Within DFT-r2SCAN, S substituting for Ni at the metastable form of the coincidence interface of NiAl(110) with N-terminated wurtzite AlN(000-1) (substituting for Ni 1.5 Å from the interface plane, one solute atom per 0.93 nm², matched at 8:11 surface cells, rotated by 12.4°, AlN strained by 3.7% and -2.7%) (remark: not checked against measurements; an idealized interface, with no sites tried inside the AlN; the clean interface may be only metastable; the solute has traded sites with a host atom; the solute relaxes over 1 Å off that site) is found to have a bulk-to-segregation-site energy difference for the solute, substitutional in bulk NiAl as reference (negative = exothermic segregation) of -3.23 eV.